Ru-for-Ir substitution in amorphous Ir45Ta55, averaged over the different sites by RPBE on r2SCAN geometries (remark: the same calculation in r2SCAN missed its lab check; a learned potential made the glass; only 2 sites gave a value; sites were chosen for an easy hop of the host's atom) => vacancy-hop activation energy relative to Ir self-diffusion (migration barrier difference minus binding energy) -0.05 eV